When cubic gallium(III) antimonide is calculated with DFT (LDA), the highest zone-center phonon frequency of the computed cell is 229.4 cm-1.

We ran RPBE on BaPbLaPO₆ (space group #216) and found that its highest zone-center phonon frequency of the computed cell is 725.3 cm-1.

We ran DFT-PBE on Y2ScAl2In3N8 (space group Cmm2) and found that its highest zone-center phonon frequency of the computed cell is 668.0 cm-1.

When Sn₃GeO₈ (space group #21) is calculated with DFT-PBEsol, the highest zone-center phonon frequency of the computed cell is 786.8 cm-1 and the energy of mixing ΔE_mix (reference states: SnO₂ and GeO₂, both in space group I41/amd) is 29.66 meV/atom.

We ran GFN1-xTB (tight binding) on Al₂AsP (space group #115) and found that its highest zone-center phonon frequency of the computed cell is 389.3 cm-1 and its energy of mixing ΔE_mix (reference states: AlP and AlAs, both in space group F-43m) is -28.21 meV/atom.

We ran MACE-MPA-0 (machine-learned potential) on ferroelectric lithium metatantalate and found that its highest zone-center phonon frequency of the computed cell is 894.2 cm-1.

We ran DFT-PBE on Mg4Se3S (space group Pm-3m) and found that its highest zone-center phonon frequency of the computed cell is 228.4 cm-1 and its energy of mixing ΔE_mix (reference states: MgS and MgSe, both in space group Fm-3m) is 16.22 meV/atom.

When an ultrathin sheet of InGaS₂ is calculated with DFT (r2SCAN), the highest zone-center phonon frequency of the computed cell is 348.4 cm-1 and the enthalpy of mixing from the two-dimensional end members GaS and InS of the same structure type is 15.41 meV/atom.

When zinc-blende ZnSe (space group #216) is calculated with DFT (LDA), the highest zone-center phonon frequency of the computed cell is 224.7 cm-1.

We ran DFT-PBE on AlInGa2Sb4 (space group Pm) and found that its highest zone-center phonon frequency of the computed cell is 294.3 cm-1 and its energy of mixing ΔE_mix (reference states: InGaSb₂ and AlGaSb₂, both in space group Pmn21) is 3.458 meV/atom.

We ran DFT-PBEsol on zinc-blende ZnS (space group F-43m) and found that its highest zone-center phonon frequency of the computed cell is 323.5 cm-1.

When rhombohedral sodium metaniobate (space group #161) is calculated with DFT-PBE, the highest zone-center phonon frequency of the computed cell is 881.7 cm-1.

We ran PET-MAD-S 1.6 (machine-learned potential) on Cd₂HF₃ (space group #224) and found that its highest zone-center phonon frequency of the computed cell is 768.6 cm-1.

When Si₂GeC (space group #115) is calculated with MACE-MPA-0 (machine-learned potential), the highest zone-center phonon frequency of the computed cell is 581.6 cm-1.

We ran DFT-PBEsol on HfZr2TiO8 (space group I-42m) and found that its highest zone-center phonon frequency of the computed cell is 733.5 cm-1.

We ran PET-OMat-S (machine-learned potential) on Pb4Sn2S4TeSe (space group Amm2) and found that its highest zone-center phonon frequency of the computed cell is 227.7 cm-1.